Simulation summary

compound & space group & theory & B_0 [GPa] \\
\hline
CdIn2Se4 & I-42m & r²SCAN+rVV10 & 35 \\
Ba3Sc2O5F2 & I4/mmm & r²SCAN & 100 \\
LiPr2(CN2)2F3 & C2/c & r²SCAN+rVV10 & 108 \\
Fe4Ni15Si & P4/mmm & r²SCAN & 216 \\
CaPr2Te4 & I-42d & r²SCAN+rVV10 & 50 \\
YNi3P2 & C2/m & r²SCAN & 170 \\
HfNbB3 & Cmcm & GGA-PBEsol & 270 \\
Zn2TeSe & I-42d & r²SCAN & 57 \\